Ge1 Si1 (P-3m1); PBEsol; Hill-averaged shear modulus G_H: 54.52 GPa; isotropic Young's modulus in the Voigt–Reuss–Hill (VRH) scheme: 133.6 GPa; elastic modulus C11: 162.1 GPa; elastic modulus C12: 47.23 GPa; elastic modulus C13: 30.46 GPa; elastic modulus C33: 188.5 GPa
half-Heusler TiPtGe, -0.8% isotropic strain within the (001) plane; GLLB-SC; harmonic mean of the directional hole effective masses: 0.624 mₑ